Simulation summary

| formula | system | functional | remark | total electron-impact ionization cross section at 8 eV [Å²] | total electron-impact ionization cross section at 10 eV [Å²] | total electron-impact ionization cross section at 12 eV [Å²] | total electron-impact ionization cross section at 15 eV [Å²] | total electron-impact ionization cross section at 20 eV [Å²] | total electron-impact ionization cross section at 30 eV [Å²] |
|---|---|---|---|---|---|---|---|---|---|
| gaseous SiMe2(NEt2) | name: (diethylamido)dimethylsilicon | binary-encounter-Bethe (BEB) theory on G0W0 levels//ωB97X-D3(BJ) | not checked against measurements | 0.264 | 0.813 | 1.60 | 3.98 | 9.64 | 17.6 |
| gaseous OsH2 | name: osmium dihydride | binary-encounter-Bethe (BEB) theory on G0W0 levels//ωB97X-D3(BJ) | not checked against measurements | 0.0234 | 0.595 | 1.47 | 3.09 | 5.19 | 7.46 |